CH3N(CH)CH3 adsorbed on the Co (0001) facet
functional: rev-vdW-DF2
shortest bond from adsorbate C to surface Co: 1.89 Å
shortest bond from adsorbate H to surface Co: 1.79 Å
shortest bond from adsorbate N to surface Co: 2.11 Å
C-H bond length within the adsorbate: 1.17 Å
longest C-N bond length within the adsorbate: 1.47 Å

cyclo-C(CCH)CHCHCHCH_ads at the Al/Co-terminated CoAl(110) surface
functional: rev-vdW-DF2
shortest bond from adsorbate C to surface Co: 2.04 Å
shortest bond from adsorbate C to surface Al: 2.05 Å
longest C-C bond length within the adsorbate: 1.49 Å